First-principles data

Calculations on the dissociation of adsorbed AlI$_{3}$ into adsorbed AlI$_{2}$ and I on the Cl-covered, Al-terminated Al$_{3}$Ti(110) surface (10.0 Cl nm⁻²) (surface cell area 1.4 nm²) with RPBE//rev-vdW-DF2 (remark: the layer has a lower arrangement that the search missed; the surface itself rearranges; may include a further rebuilding of the surface; it binds differently on the clean surface) yield a TS energy shift, covered minus clean surface, gas-referenced of 2.96 eV.